Calculated properties

At the PBE+D3(BJ) level, VTeSe in P3m1 shows a net magnetic moment μ of 0.26 Bohr magnetons per atom.
According to PBE+D3(BJ), NaBiS2 in R-3m (-0.5% biaxial strain in the (0001) plane) has a strain energy E_s of 0.392 meV/atom and an average of the two in-plane principal stresses (tension taken as positive) of -0.492 GPa.
According to PBEsol+D3(BJ), wurtzite InAs in P63mc has a bulk modulus K of 60 GPa. As measured, InAs (zincblende, F-43m) has a bulk modulus of 60 GPa.
According to MACE-MPA-0 (machine-learned potential), intermetallic RuMo4 in I4/mmm, no. 139 has a heat of formation of 0.21 eV atom⁻¹.
At the DFT (PBE) level, the titanium iridium nickel silicide Ti2IrNiSi4 in Pm, no. 6 shows an average DOS within approximately ±0.2 eV of the Fermi level of 0.468 states/eV per atom.
According to DFT-LDA, WRe3S4Te4 in R3m, no. 160 (remark: doubtful) has an average DOS within approximately ±0.4 eV of the Fermi level of 0.243 states/eV per atom.
At the PBE+SOC level, Ca2SSe in P-6m2, no. 187 shows an average volume per atom of 30.3 Å3/atom.
At the DFT (PBE) level, the hafnium oxide Hf8O13 in R-3, no. 148 ((10-10) biaxial strain, ε = -1.6%) shows a unit-cell edge length c of 14.70 Å, a crystallographic density D_x of 9.292 g/cm³, a mean nearest-neighbor separation of 2.073 Å, a minimum first-shell distance around Hf of 1.985 Å, a longest Hf bond length in the first coordination shell of 2.236 Å and a strain perpendicular to the (10-10) plane of 1.631 %.
At the CHGNet 0.3.0 (machine-learned potential) level, the zirconium nitride ZrN in Fm-3m, no. 225 (using the TiN cell parameters) shows a bulk modulus K of 850 GPa. Experimentally, unstrained ZrN (cubic rocksalt, Fm-3m) has a bulk modulus of 249 GPa.
According to r2SCAN meta-GGA, the hafnium tin oxide Hf3SnO8 in Immm, no. 71 (using the Ti3SnO8 cell parameters) has a frequency of the lowest Γ-point optical mode (negative values denote imaginary frequencies) of -159.2 1/cm, a mean high-frequency relative permittivity of 4.210 and a long-wavelength refractive index n_∞ averaged over polarisation directions of 2.052.
According to PBE+D3(BJ), NbWS2Se2 in Pm has a heat of formation of -0.86 eV atom⁻¹.
According to r2SCAN meta-GGA, TiSiO4 in P2, no. 3 (-1.2% uniaxial deformation along [010]) has a strain energy E_s of 0.399 meV/atom and a uniaxial tensile stress (negative in compression) of -0.725 GPa.
At the DFT (PBE) level, GeSi5C5Sn in R3, no. 146 ((0001) biaxial strain, ε = +1%) shows a m_h* (harmonic average over directions) of 0.596 m_e, a strain energy E_s of 3.340 meV/atom and an average of the two in-plane principal stresses (tension taken as positive) of 4.154 GPa.
At the r2SCAN meta-GGA level, NbSiC2 in P3m1, no. 156 ((0001) biaxial strain, ε = -1%) shows a strain perpendicular to the (0001) plane of 0.657 %.
According to DFT (PBEsol), intermetallic MnCoPtNi in Pmmm, no. 47 ((001) biaxial strain, ε = +1.5%) (remark: doubtful) has an average DOS within approximately ±0.2 eV of the Fermi level of 1.291 states/eV per atom, a spin polarization near E_F of 3.62 % and an average of the two in-plane principal stresses (tension taken as positive) of 2.564 GPa.
At the rVV10 level, LuSnPBr in R3m, no. 160 (+1.5% uniaxial deformation along [0001]) shows an average DOS within approximately ±0.2 eV of the Fermi level of 0.601 states/eV per atom, a ⟨v_F⟩ of 2.346 10⁵ m/s, a strain energy E_s of 0.620 meV/atom and a uniaxial tensile stress (negative in compression) of 0.458 GPa.
At the DFT-LDA level, the titanium molybdenum chromium nitride TiMo4Cr3N8 in P3m1, no. 156 ((0001) biaxial strain, ε = -4.5%) shows an average DOS within approximately ±0.4 eV of the Fermi level of 0.478 states/eV per atom.
According to SevenNet-0 (machine-learned potential), intermetallic MoTaW2 in P4/mmm, no. 123 has an average volume per atom of 16.5 Å3/atom.
At the DFT-LDA level, intermetallic HfZrW4 in F-43m, no. 216 shows an average DOS within approximately ±0.2 eV of the Fermi level of 0.443 states/eV per atom.
At the DFT (PBEsol) level, the hafnium zirconium nitride HfZr2N3 in I4/mmm, no. 139 (+1.6% uniaxial deformation along [001]) shows a cell length a of 3.198 Å, a unit-cell edge length c of 13.82 Å, a crystallographic density D_x of 9.468 g/cm³, a mean nearest-neighbor separation of 2.249 Å, a minimum first-shell distance around Hf of 2.235 Å and a longest Hf bond length in the first coordination shell of 2.261 Å.
According to HSE06 hybrid DFT, Cr2SbTe in P-6m2 has a largest atomic spin magnetic moment of 3.762 μB.
At the DFT (PBEsol) level, Ti3P2S3 in P-62m, no. 189 ((0001) biaxial strain, ε = -1.5%) shows an average volume per atom of 15.9 Å3/atom.
At the DFT-LDA level, YSc2In2N5 in R3m (+0.8% biaxial strain in the (0001) plane) shows an electron effective mass m* of 0.35 m_e.
At the AM05 level, LaVO3 in R-3c (on the lattice of LaNiO3) shows an average DOS within approximately ±0.2 eV of the Fermi level of 0.490 states/eV per atom and a largest atomic spin magnetic moment of 0.001 μB. Measurements on unstrained LaVO3 (distorted perovskite) find an ordered moment of 1.3 μB (for V, 4.2 K, neutron diffraction).
At the rev-vdW-DF2 level, orthorhombic SiSe2 ((001) biaxial strain, ε = +1.5%) shows a frequency of the lowest Γ-point optical mode (negative values denote imaginary frequencies) of 48.63 1/cm.
At the DFT (PBE) level, SnPN3 in Amm2, no. 38 shows a theoretical band-gap energy of 1.45 eV.
At the DFT (PBEsol) level, intermetallic CoMo in P-6m2, no. 187 shows an average DOS within approximately ±0.2 eV of the Fermi level of 1.143 states/eV per atom, a ⟨v_F⟩ of 3.475 10⁵ m/s, a spin polarization near E_F of -15.10 % and a largest atomic spin magnetic moment of 0.526 μB.
According to MS2, hexacelsian (BaAl2Si2O8) in P-3, no. 147 (remark: doubtful: it includes the strain energy of another functional's geometry) has a heat of formation of -2.99 eV atom⁻¹. Experimentally, BaAl2Si2O8 (phase not stated) has a formation enthalpy of -4222.1 kJ/mol, or -3.3661 eV/atom (298 K).
According to DFT (PBEsol), the sodium tantalum sulfide Na3TaS4 in I-43m, no. 217 has a m_h* (harmonic average over directions) of 0.819 m_e.
At the DFT (PBEsol) level, the scandium lutetium aluminum oxide ScLuAl2O6 in I-42m, no. 121 shows an electron effective mass m* of 1.17 m_e.
At the r2SCAN meta-GGA level, the potassium bismuth zirconium oxide KBiZr2O6 in C2/m, no. 12 (under biaxial strain of +1.5% in the (010) plane, other dimensions fixed) shows a strain energy E_s of 5.108 meV/atom and an average of the two in-plane principal stresses (tension taken as positive) of 2.909 GPa.
According to PBE+U, the barium cobalt vanadium oxide Ba3CoV2O9 in P-3m1, no. 164 has a net magnetic moment μ of 0.20 Bohr magnetons per atom.